Simulation summary

YPt4Ge, (001) film, about 14 Å thick (on the ordered crystal's own axes), with Sc for the outermost Y | r2SCAN meta-GGA | computed band gap: 0.00 eV